First-principles data

With optB88-vdW, we obtain for Ga substituting for Zn in Mg4NiZn (Fmmm) (1 in 4) a D(E) averaged from about 0.4 eV below to about 0.4 eV above E_F of 0.408 states/eV per atom.
With LDA (VWN), we obtain for a Co dopant on an Ir site (CoIr) in A15 IrNb3 (1 in every 8 substituted) a D(E) averaged from about 0.4 eV below to about 0.4 eV above E_F of 0.828 states/eV per atom.
With HSEsol, we obtain for Sc2TaB2 (C2/c) a D(E) averaged from about 0.4 eV below to about 0.4 eV above E_F of 0.506 states/eV per atom.
With DFT-r2SCAN, we obtain for Ti3CoS6 (R-3) a D(E) averaged from about 0.4 eV below to about 0.4 eV above E_F of 0.509 states/eV per atom.
Calculations on As substituting for Si in Co3Al3Si (R-3m) (1 in 4) with DFT-HSE06 yield a D(E) averaged from about 0.4 eV below to about 0.4 eV above E_F of 0.250 states/eV per atom, a spin polarisation near the Fermi level of 18.77 % and a largest atomic spin magnetic moment of 0.816 μB.
Calculations on a neutral Ca vacancy (VCa) in calcium iridium platinum silicide (Ca2IrPt3Si4) (No. 115) (supercell of 30 atoms) with HISS yield a D(E) averaged from about 0.4 eV below to about 0.4 eV above E_F of 0.271 states/eV per atom.
With DFT-HSE06, we obtain for Ga3In3N5As (No. 8) a D(E) averaged from about 0.4 eV below to about 0.4 eV above E_F of 0.047 states/eV per atom.
Calculations on a neutral Al vacancy (8-fold site) in Ca2ScPt4Al3 (P-4m2) (30-atom cell) with DFT-r2SCAN yield a D(E) averaged from about 0.4 eV below to about 0.4 eV above E_F of 0.481 states/eV per atom.
With MS2, we obtain for pyrite IrO2 a D(E) averaged from about 0.4 eV below to about 0.4 eV above E_F of 0.627 states/eV per atom.
With optB88-vdW, we obtain for Ba substituting for Ca (12-fold site) in SrCa8Mg4 (I4/mmm) (6.25% Ba) a D(E) averaged from about 0.4 eV below to about 0.4 eV above E_F of 1.067 states/eV per atom.
With optB88-vdW, we obtain for Ta3W2Ru intermetallic (No. 123) a D(E) averaged from about 0.4 eV below to about 0.4 eV above E_F of 0.559 states/eV per atom.
With DFT-r2SCAN, we obtain for a neutral Al-on-Sc antisite (AlSc) in ScZnGaAl intermetallic (No. 47) (supercell of 32 atoms) a D(E) averaged from about 0.4 eV below to about 0.4 eV above E_F of 0.325 states/eV per atom.
With OFR2, we obtain for a neutral Li-on-Tc antisite (LiTc) in lithium technetium fluoride (LiTcF6) (No. 225) (supercell of 32 atoms) (remark: doubtful: the average over energy may be far from the value at the Fermi level itself, and can even change the other way) a D(E) averaged from about 0.4 eV below to about 0.4 eV above E_F of 1.187 states/eV per atom.
With DFT-r2SCAN, we obtain for a neutral Si vacancy (site 4 of 5) in SnSi5CGe5 (Cm) (36-atom cell) a D(E) averaged from about 0.4 eV below to about 0.4 eV above E_F of 0.186 states/eV per atom.
Calculations on Ti4MoAl3 intermetallic (No. 123) with DFT-HSE06 yield a D(E) averaged from about 0.4 eV below to about 0.4 eV above E_F of 0.552 states/eV per atom.
With DFT-r2SCAN, we obtain for a neutral O vacancy (VO) (site 1 of 6) in tungsten titanium oxide (WTi3O8) (No. 25) (supercell of 24 atoms) a D(E) averaged from about 0.4 eV below to about 0.4 eV above E_F of 0.030 states/eV per atom, a total spin magnetic moment of the cell of 0.000 μB and a largest atomic spin magnetic moment of 0.000 μB.
Calculations on Ti13Ni2 intermetallic (No. 2) with DFT-r2SCAN yield a D(E) averaged from about 0.4 eV below to about 0.4 eV above E_F of 1.167 states/eV per atom.
With BLYP, we obtain for a neutral Mg vacancy (VMg) (next to 1 Ga, 10 Mg and 1 Sn) in Mg14GaSn intermetallic (No. 187) (supercell of 32 atoms) a D(E) averaged from about 0.4 eV below to about 0.4 eV above E_F of 0.430 states/eV per atom.
With HISS, we obtain for Ta5W2VC8 (Cm) a D(E) averaged from about 0.4 eV below to about 0.4 eV above E_F of 0.243 states/eV per atom.
With r2SCAN+D3(BJ), we obtain for a neutral Te vacancy (site 3 of 4) in Zr3TiTe8 (C2/m) (24-atom cell) a D(E) averaged from about 0.4 eV below to about 0.4 eV above E_F of 0.466 states/eV per atom.
Calculations on Fe (No. 225) with DFT-HSE06 (remark: doubtful) yield a D(E) averaged from about 0.4 eV below to about 0.4 eV above E_F of 0.925 states/eV per atom.
With r2SCAN+rVV10, we obtain for titanium indium bismuth arsenide (Ti15In6Bi2As) (No. 69) a D(E) averaged from about 0.4 eV below to about 0.4 eV above E_F of 0.821 states/eV per atom.
With HSEsol, we obtain for Pt4NiCuAl9 (Cm) a D(E) averaged from about 0.4 eV below to about 0.4 eV above E_F of 0.372 states/eV per atom.
With DFT-r2SCAN, we obtain for neutral B in an interstitial position (B_{i}) in ScTi2Pt9 intermetallic (No. 123) (supercell of 24 atoms) a D(E) averaged from about 0.4 eV below to about 0.4 eV above E_F of 0.702 states/eV per atom.
With DFT-PBEsol, we obtain for Cu3AsS4 (No. 215) a D(E) averaged from about 0.4 eV below to about 0.4 eV above E_F of 0.400 states/eV per atom.
With DFT-PBEsol, we obtain for Au9CuIn2 intermetallic (No. 123) a D(E) averaged from about 0.4 eV below to about 0.4 eV above E_F of 0.324 states/eV per atom.
With HSE06+D3(BJ), we obtain for As substituting for Ta (site 2 of 2) in 6R-TaS2 (R3m) (1 in 8) a D(E) averaged from about 0.4 eV below to about 0.4 eV above E_F of 0.244 states/eV per atom.
With DFT-r2SCAN, we obtain for BaPd3Ga4 intermetallic (No. 123) a D(E) averaged from about 0.4 eV below to about 0.4 eV above E_F of 0.416 states/eV per atom.
Calculations on Hf6CuZn5 (Immm) with DFT-HSE06 yield a D(E) averaged from about 0.4 eV below to about 0.4 eV above E_F of 0.446 states/eV per atom.
With DFT-HSE06, we obtain for a neutral La vacancy (VLa) (5-fold site) in La8As3P3N (No. 166) (supercell of 30 atoms) a D(E) averaged from about 0.4 eV below to about 0.4 eV above E_F of 0.347 states/eV per atom.
With rVV10, we obtain for a Sb dopant on a S site (Sb_{S}) (site 1 of 6) in VWS3Se (No. 156) (1 in every 18 substituted) a D(E) averaged from about 0.4 eV below to about 0.4 eV above E_F of 0.401 states/eV per atom, a spin polarisation near the Fermi level of -23.69 %, a total spin magnetic moment of the cell of 5.053 μB and a largest atomic spin magnetic moment of 0.786 μB.
Calculations on a Ge dopant on a Nb site (GeNb) in A15 SnNb3 (No. 223) (1 in every 24 substituted) with DFT (LDA) yield a D(E) averaged from about 0.4 eV below to about 0.4 eV above E_F of 0.968 states/eV per atom.